With PET-OMat-S (machine-learned potential), we obtain for monoclinic Fe3CoPt4 (C2/m) (+0.5% uniaxial strain along [001]) a V/N of 13.9 Å3/atom.